1. ordered Sn1.5SiGe0.5N4 (Cm): HSE06 calculated energy gap 2.40 eV
2. Cl1 Er1 O4 Sb2 (P4/mmm): HSE06 calculated energy gap 1.76 eV
3. As1 Cu3 Se4 (Pmm2): HSE06 calculated energy gap 0.00 eV [measured: As1 Cu3 Se4 (I-42m): band gap = 0.88 eV (298 K)]
4. Cr1 Mo1 Sb4 (Cm), (001) in-plane biaxial strain of +2.4%: HISS calculated energy gap 0.00 eV
5. Cl6 Pb1 Pd1 (R-3m): HSE06 calculated energy gap 1.61 eV
6. Mg1 O1 (Fm-3m): GW (G₀W₀@HSE06) calculated energy gap 8.20 eV [measured: band gap = 7.7 eV (direct, optical)]
7. ZrTiWTe6 (P-31c): HSE06 calculated energy gap 0.00 eV
8. Ag1 Sb1 Se1 (Pnma), +0.8% uniaxial strain parallel to [001]: B3LYP (remark: doubtful: the run may have ended in a false, metastable or unconverged electronic or spin state) calculated energy gap 0.26 eV
9. Br6 Rb1 Ta1 (R-3m), at the lattice parameters of RbTaCl6: HSE06 calculated energy gap 2.49 eV
10. Ag2 O4 Si1 Zn1 (Pc), (010) in-plane biaxial strain of +1.5%: DD-PBE0 calculated energy gap 2.55 eV
11. Pb1 S5 Sn4 (R-3m): PBEsol calculated energy gap 0.00 eV
12. Ge5 Ni2 Pt3 Ti5 (C2), under 5 GPa pressure: evGW@r²SCAN calculated energy gap 1.03 eV